We ran HSE06 on Be5CN2 in R-3m and found that its computed band gap is 1.9 eV. When IrSc₂ in Fd3̄m is calculated with r2SCAN, the net magnetic moment is 0.0 μB per atom. We ran r2SCAN on AuHfTiW in P4/nmm and found that its bulk modulus is 169 GPa. When V2MoO4 in Cc is calculated with r²SCAN+U, the density is 5.77 g/cm³ and the energy above competing phases is 136 meV/atom. We ran r2SCAN on Al₈Fe₃LiPd₄ in Pm3̄m and found that its density is 6.27 g/cm³, its energy above competing phases is 33 meV/atom, its cohesive energy is 4.37 eV/atom and its states at Fermi level is 0.35 per eV per atom. When S₅Sc₂Zn₂ in P3̄m1 is calculated with r²SCAN+rVV10, the formation energy is -1.5 eV per atom. When Mn₂SiTe₄ in I4̄ is calculated with r²SCAN+rVV10, the density is 5.03 g/cm³, the energy above competing phases is 45 meV/atom and the cohesive energy is 3.43 eV/atom. We ran r²SCAN+rVV10 on YAu3P2 in Cm and found that its formation energy is -0.6 eV per atom. We ran r2SCAN on AgBaMoP₃ in P1 (NM calculation) and found that its volume is 22 Å³ per atom. We ran r2SCAN on KMn₂P₃Zn₂ in R3̄m and found that its formation energy is -0.5 eV per atom. We ran r²SCAN+U on Mg₂O₄V in I4₁/amd and found that its shear modulus is 54 GPa and its Young's modulus is 146 GPa. We ran r²SCAN+rVV10 on CrCs₈FN₉O₅ in P1 and found that its volume is 24 Å³ per atom. When Ca₂PY in Pnma is calculated with r2SCAN, the density is 2.83 g/cm³, the energy above competing phases is 175 meV/atom, the cohesive energy is 3.68 eV/atom and the states at Fermi level is 0.14 per eV per atom. When Zn2AuInO4 in R-3m is calculated with r2SCAN, the shear modulus is 38 GPa and the Young's modulus is 106 GPa. We ran r²SCAN+rVV10 on Ag2ZnPtS4 in P3m1 and found that its net magnetic moment is 0.0 μB per atom. When Cr₂Se₅W in P6₃ is calculated with r²SCAN+rVV10 (remark: the magnetic order is undecided), the largest atomic moment is 3.08 μB, the magnetisation is 0.41 T, the size of the spin polarisation at Fermi level is 77 % and the lead of parallel spins over the best other order is 0.0 meV per magnetic atom. We ran r2SCAN on BiNbO₆Re(011) in P2₁/c and found that its surface energy is 1.0 J/m². We ran r²SCAN+rVV10 on ZnFeAuSe3 in P21 and found that its volume is 23 Å³ per atom. When Ta₃Te in Cmcm is calculated with r2SCAN, the formation energy is -0.1 eV per atom. When O₂PtV in Cmc2₁ is calculated with r²SCAN+U (remark: the magnetic order is undecided), the net magnetic moment is 0.3 μB per atom. When Co₂Ga₂Gd(103) in I4/mmm is calculated with r2SCAN, the surface energy is 1.3 J/m². When CCu₂ScW in C2/m is calculated with r2SCAN, the volume is 13 Å³ per atom. When F₄N₂NiO₂ in P1̄ (start: HSE06) is calculated with spin-polarised G0W0 from HSE06, the margin from the conduction edge up to the lowest empty d level by G0W0 from HSE06 is 4.18 eV. When HgZnF4 in I41/a is calculated with G0W0 from HSE06, the least direct gap by G0W0 from HSE06 is 6.11 eV and the excess of the least direct gap over the band gap by G0W0 from HSE06 is 0.30 eV.